DFT results

Crystal & Case & Functional & Remark & Back-bond strength as mean ICOHP before modification, O–In bonds that stay intact at surface O bonding to 1 added H [eV] & Mean ICOHP of the intact O–In back bonds after modification, for surface O bonded to 1 added H [eV] \\
\hline
(111) surface of cubic bixbyite In$_{2}$O$_{3}$, initially clean, following adsorption of 1.7 HF nm⁻² & surface area of 1.78 nm² per cell & r2SCAN+rVV10 & from a provisional projection & -4.13 & -2.49 \\